[LDA] ordered Sn0.25Si0.75O2 (space group C2/m): electron effective mass m* = 0.40 m_e
[PBEsol] BaSr2Ti3O9 (space group P-3m1), +1.5% equibiaxial strain in (0001) (remark: doubtful: the result may have an error that comes from the set-up or the analysis): electron effective mass m* = 0.56 m_e
[rev-vdW-DF2] GaBN2 (space group P-6m2): electron effective mass m* = 0.60 m_e
[PBEsol] ZnGaAlO4 (space group Imma): electron effective mass m* = 0.29 m_e
[PBEsol] Li2SnWO6 (space group P4/m), at 10 gigapascals: electron effective mass m* = 0.46 m_e
[WC] K3Cl2I (space group P-6m2), at 4 gigapascals: electron effective mass m* = 0.44 m_e
[LDA] Cs4WTeO6 (space group P3), strained +2.25% in shear between [1-100] and [11-20] (remark: doubtful): electron effective mass m* = 3.48 m_e
[r2SCAN+D3(BJ)] sodium bismuth sulfide (space group R-3m): electron effective mass m* = 0.27 m_e
[GLLB-SC] Ta3VO10 (space group Pm) (remark: doubtful): electron effective mass m* = 3.04 m_e
[PBE+D3(BJ)] ordered AgBr0.5I0.5 (space group C2/m), strained +2.4% in shear between [010] and [100]: electron effective mass m* = 0.18 m_e
[PBE] ordered Ba0.5Sr0.5TiO3 (space group R3m), -1.6% equibiaxial strain in (0001): electron effective mass m* = 0.95 m_e
[rev-vdW-DF2] ordered W0.5Mo0.5Se0.5TeS0.5 (space group P3m1) (remark: doubtful): electron effective mass m* = 0.55 m_e
[PBE] fluorite hafnia, at 6 gigapascals: electron effective mass m* = 0.83 m_e
[mBJ] YScIn2O6 (space group R3): electron effective mass m* = 0.46 m_e
[PBE] BiNbTe5 (space group Pm) (remark: doubtful): electron effective mass m* = 1.96 m_e
[vdW-DF] Sr2LaRuO6 (space group R-3), +1.5% equibiaxial strain in (11-20) (remark: doubtful): electron effective mass m* = 0.82 m_e
[PW91] orthorhombic Ca2Si (space group Pnma), -3% uniaxial strain along [010]: electron effective mass m* = 0.18 m_e
[mBJ] rutile-type vanadium(II) fluoride, -0.5% equibiaxial strain in (001): electron effective mass m* = 1.77 m_e
[LDA] tungsten(VI) oxide (space group P4/nmm), under biaxial strain of -3% in the (001) plane, other dimensions fixed (remark: doubtful): electron effective mass m* = 0.24 m_e [observed: unstrained WO3 (P21/c): electron mass 0.9 m_e (298 K, approximate value)]
[PBE+D3(BJ)] ordered Mg0.5Hg0.5Br2 (space group P-4m2): electron effective mass m* = 0.42 m_e
[LDA] ordered In0.5Sc0.5N (space group P-4m2): electron effective mass m* = 0.27 m_e
[PBE] barium germanate (space group P63mc): electron effective mass m* = 0.36 m_e
[PBE] GeZr3O8 (space group Amm2): electron effective mass m* = 0.76 m_e
[PBEsol] PbCdS2 (space group P3m1): electron effective mass m* = 0.41 m_e